Formula; Space group; System; Theory; Remark; Result
Ti2MoNi; P4/mmm; -; DFT-r2SCAN; -; E_f -0.3 eV atom⁻¹
orthorhombic TiRuCN; Pmm2; -; DFT-r2SCAN; -; "D(E) averaged from about 0.2 eV below to about 0.2 eV above E_F 0.579 states/eV per atom; avg. Fermi velocity v_F 2.117 10⁵ m/s; orientationally averaged unscreened plasma frequency 3.111 eV; directionally averaged resistivity–mean free path product 15.75 10⁻¹⁶ Ω m²"
tetragonal BaMnAs; P4/nmm; in the BaMnP lattice; PBEsol+DMFT; -; theoretical VBM–CBM gap 0.0 eV
hexagonal RbCdSb; P63/mmc; -; PBEsol+D3(BJ); -; E_f -0.3 eV atom⁻¹
Na2MgSnSe4; I-4; at 1 GPa; DFT-r2SCAN; -; frequency of the lowest Γ-point optical mode (negative values denote imaginary frequencies) 56.88 cm-1
In5P2As3; R3m; -; r2SCAN+rVV10; -; V/N 27 Å3/atom
La2Zn4AlGa3; C222; -; optB88-vdW; doubtful; D(E) averaged from about 0.2 eV below to about 0.2 eV above E_F 0.368 states/eV per atom
tetragonal MgZnGe2P4; I-4; -; optPBE-vdW; -; V/N 22 Å3/atom
tetragonal TiWZn4; P4/mmm; -; WC; -; D(E) averaged from about 0.2 eV below to about 0.2 eV above E_F 0.425 states/eV per atom
tetragonal Nb2S; P4/nmm; -; HSE06+D3(BJ); -; V/N 16 Å3/atom
K2NaLiSe2; P-4m2; -; GW (G0W0@r2SCAN); -; theoretical min. direct gap 4.270 eV
monoclinic InAl3P2As2; Cm; -; SOGGA; doubtful: it includes the strain energy of another functional's geometry; E_f -0.3 eV atom⁻¹